Q: What does ωB97M-V//r²SCAN+rVV10 give for the reaction O-H* + HfCp2Me2 → O-Hf(C5H5)2Me* + CH4 (HfCp2Me2 = bis(cyclopentadienyl)dimethylhafnium) at a full inhibitor layer of butanethiol (bound by BuSH + OH* → C4H9S* + H2O; 3.3 per nm²), less one molecule per cell, on amorphous HfO2 with 6.7 OH/nm² (slab cell with a surface area of 1.19 nm²) (remark: not checked against measurements; one patch of a glass that a learned potential made)?
A: The reaction energy (from the separated reactants to the adsorbed products) is -2.75 eV and the reaction energy (from the separated reactants to the separated products) is -2.58 eV.

Q: What does optB88-vdW//r²SCAN+rVV10 give for the reaction [C6H5S]* + MoCl5 → Cl* + [C6H5S]MoCl4 at a full inhibitor layer of benzenethiol (bound by PhSH + OH* → C6H5S* + H2O; 2.7 per nm²) on amorphous Al2O3 with 7.2 OH per nm² (1.11 nm² cell) (remark: not checked against measurements; in the adsorbed product the ligand only bridges to the surface; one patch of a glass that a learned potential made; the slab has a lower form)?
A: The reaction energy (from the separated reactants to the adsorbed products) is -1.80 eV.

Task: estimate the optB88-vdW//r²SCAN+rVV10 result for the reaction Mo(cht)(CO)3 → Mo(cht)(CO)2* + CO* (Mo(cht)(CO)3 = tricarbonyl(cycloheptatriene)molybdenum) at a full inhibitor layer of acetylacetone (enol) (bound by Hacac → C5H7O2* + ½ H2; 3.3 per nm²), less one molecule per cell, on bare Mo(110) slab (slab cell with a surface area of 1.54 nm²) (remark: not checked against measurements; a spectator ligand has slipped on or left its metal).
Answer: reaction energy (from the separated reactants to the adsorbed products) -0.92 eV

Task: estimate the r²SCAN+rVV10 result for the reaction F* + BF2* → BF3 (ligand's removal by a reducing agent's fragment; following BF3 → BF2* + F*; the grafted B is bonded to one Ru of the surface) on unpassivated Ru(0001) surface (lateral cell area of 1.01 nm²) (remark: not checked against measurements).
Answer: reaction energy (to the separated products) -0.05 eV, reaction energy (to the adsorbed products, before desorption) -0.42 eV and desorption energy of the gaseous product 0.37 eV